Simulation summary

Na₂O₃Pd (No. 12) by r²SCAN -> V/N 11 Å³ per atom